Calculated properties

- Cd2ZnS3 [C2], +2% biaxial strain in the (001) plane: HSE06@PBE calculated smallest direct gap 2.212 eV
- B2 AlCo [Pm3̄m]: WC density of states within about 0.2 eV of the Fermi level 0.409 states/eV per atom, mean Fermi velocity 2.908 10⁵ m/s
- TaO₂F [P4₂/mmc]: HSE06@PBE calculated smallest direct gap 4.351 eV [measured: TaO2F (Pm-3m): optical gap 4.1 eV (powder, diffuse reflectance)]
- Ga₂Ag₂SeTe₃ [Fmm2]: PET-MAD-S 1.6 (machine-learned potential) volume 25.5 Å³/atom
- Cu₅W [P6₃22], +5.4% shear strain between [1-100] and [11-20]: PBEsol mean distance to the nearest neighbour 2.497 Å, shortest distance from Cu to its first shell of neighbours 2.483 Å, longest distance from Cu to its first shell of neighbours 2.667 Å
- CoFeO₄, 2D sheet, +1% biaxial strain in its plane: PBEsol magnetic moment 0.50 μB/atom
- InGaN2 [Pmn21]: PBE longest distance from Ga to its first shell of neighbours 2.026 Å
- Ni₃Co₃FeMn [P4̄m2]: MEAM (force field) lowest optical phonon at the zone centre (negative if imaginary) 139.0 cm⁻¹
- GaInCu₂O₄ [P3̄m1], at 12 GPa: PBEsol change in volume -7.334 %
- Fe₅TiO₈ [R3̄m]: r²SCAN calculated gap between filled and empty bands at the mesh's k-points, which can be wider than the band gap (0 if under 0.1 eV) 0.00 eV
- Cd2ZnSeTe2 [P3m1], +1.5% biaxial strain in the (0001) plane, other dimensions held: Stillinger-Weber (force field) lowest optical phonon at the zone centre (negative if imaginary) 47.26 cm⁻¹
- TiZr₂HfO₈ [I4̄2m], -1.5% uniaxial strain along [100]: mBJ hole mass (harmonic mean over directions) 1.880 m_e